luzonite-type In0.25Ga0.75P, In vacancy / r2SCAN with HSE06 band edges (remark: further charges may be stable) / luminescence band width at 300 K for capture of a hole by the defect with charge -3: 0.22 eV
BaGe4O9 [P321], As on Ge's site, site 6g at 0.15 0.66 0.59 / r2SCAN with HSE06 band edges (remark: The perfect crystal gains by a distortion that a defect or a carrier set off in another calculation, so it is probably unstable at 0 K, and these numbers are for the undistorted form) / luminescence band width at 300 K for capture of a hole by the defect with charge -1: 0.77 eV
cubic scandium fluoride [Pm-3m, cubic], substitutional Zr impurity at the Sc site / r2SCAN with HSE06 band edges / luminescence band width at 300 K for capture of a hole by the defect with charge 0: 0.74 eV
GeSi2O6 [C2/c], Sb on Ge's site / r2SCAN with HSE06 band edges / luminescence band width at 300 K for capture of a hole by the defect with charge 0: 0.84 eV
orthorhombic magnesium tantalate [Pbcn, orthorhombic], substitutional F impurity at the O site, site 8d at 0.08 0.12 0.59 / r2SCAN with HSE06 band edges / luminescence band width at 300 K for capture of a hole by the defect with charge 0: 0.71 eV
scheelite-type SrZnF4, F vacancy / r2SCAN with HSE06 band edges (remark: further charges may be stable) / luminescence band width at 300 K for capture of a hole by the defect with charge -1: 0.89 eV
chalcopyrite magnesium silicon arsenide, Si vacancy / r2SCAN with HSE06 band edges (remark: further charges may be stable) / emission linewidth at 300 K for electron capture by the +1 charge state: 0.42 eV
HP2-silicon disulfide [P2_1/c, monoclinic], S interstitial / r2SCAN with HSE06 band edges / emission linewidth at 300 K for electron capture by the +1 charge state: 0.46 eV
beta-Si3N4 [P63/m], Ga on Si's site / DD-RSH-CAM (remark: further charges may be stable) / emission linewidth at 300 K for electron capture by the 0 charge state: 0.72 eV
orthorhombic MgSiAsP [I2_12_12_1, orthorhombic], Si vacancy / r2SCAN with HSE06 band edges (remark: further charges may be stable) / emission linewidth at 300 K for electron capture by the +1 charge state: 0.44 eV
NaLi3SiO4 [I41/a], Li vacancy, site 16f at 0.0 0.39 0.32 / r2SCAN with HSE06 band edges (remark: further charges may be stable) / emission linewidth at 300 K for electron capture by the 0 charge state: 0.79 eV
sinoite (disilicon dinitride oxide), substitutional Na impurity at the Si site / r2SCAN with HSE06 band edges / emission linewidth at 300 K for electron capture by the -2 charge state: 0.75 eV
orthorhombic tungsten dichloride dioxide [Pmc2_1, orthorhombic], Cl vacancy / r2SCAN+rVV10 with HSE06 band edges (remark: further charges may be stable) / luminescence band width at 300 K for capture of a hole by the defect with charge 0: 0.52 eV
SrGa2O4 [P21/c], N on O's site, site 4e at 0.15 0.24 0.08 / r2SCAN with HSE06 band edges / luminescence band width at 300 K for capture of a hole by the defect with charge -1: 0.64 eV
Cd4Te3S [Pmm2], F on S's site / r2SCAN+rVV10 with HSE06 band edges / luminescence band width at 300 K for capture of a hole by the defect with charge -1: 0.34 eV
fergusonite yttrium niobate, substitutional F impurity at the O site, site 8f at 0.16 0.29 0.66 / r2SCAN with HSE06 band edges (remark: further charges may be stable) / luminescence band width at 300 K for capture of a hole by the defect with charge 0: 0.66 eV
V2O3(SeO4)2 [C2/c], O vacancy, site 8f at 0.15 0.12 0.91 / r2SCAN with HSE06 band edges (remark: further charges may be stable) / emission linewidth at 300 K for electron capture by the +1 charge state: 0.63 eV
CaTi2O5 [Pbam], Ti on Ca's site / r2SCAN with HSE06 band edges (remark: further charges may be stable) / emission linewidth at 300 K for electron capture by the +3 charge state: 0.72 eV
AlGeO3 [P-31m], C on O's site / r2SCAN with HSE06 band edges / luminescence band width at 300 K for capture of a hole by the defect with charge -1: 0.71 eV
monoclinic BiIn2GaS6 [P2_1/m, monoclinic], substitutional Sn impurity at the Bi site / r2SCAN+rVV10 with HSE06 band edges / emission linewidth at 300 K for electron capture by the 0 charge state: 0.36 eV
orthorhombic Y3AlO6 [Cmc2_1, orthorhombic], substitutional Mg impurity at the Y site, site 8b at 0.19 0.39 0.04 / r2SCAN with HSE06 band edges / emission linewidth at 300 K for electron capture by the 0 charge state: 0.76 eV
rhombohedral Na4CdU3N8 [R-3m, rhombohedral], substitutional In impurity at the Cd site / r2SCAN with HSE06 band edges (remark: further charges may be stable) / luminescence band width at 300 K for capture of a hole by the defect with charge 0: 0.42 eV
cubic RhPSe [P2_13, cubic], substitutional F impurity at the Se site / r2SCAN with HSE06 band edges (remark: further charges may be stable) / luminescence band width at 300 K for capture of a hole by the defect with charge 0: 0.38 eV
monoclinic La5O2NS4 [C2/m, monoclinic], substitutional Pm impurity at the La site, site 4i at 0.08 0 0.59 / r2SCAN with HSE06 band edges / emission linewidth at 300 K for electron capture by the +1 charge state: 0.44 eV